Simulation summary

[r²SCAN] CoCuAl2 (space group P4/mmm): electronic DOS in a window of about ±0.2 eV centered on the Fermi energy = 0.285 states/eV per atom, mean Fermi velocity ⟨vF⟩ = 7.350 10⁵ m/s, spin polarization P close to the Fermi level = -2.20 %, largest single-site spin moment (m_max) = 0.769 μ_B
[HSE] WTi2Si2C5 (space group R3m), at 10 GPa: electronic DOS in a window of about ±0.2 eV centered on the Fermi energy = 0.188 states/eV per atom